Calculated properties

DFT (LDA) run on Nb₂O₅ [C2/m] (remark: doubtful: it includes the strain energy of another functional's geometry) finished: ΔEf = -2.9 eV atom⁻¹ [experimental value: Nb2O5 (phase not stated): formation enthalpy = -1901 kJ/mol (298 K)]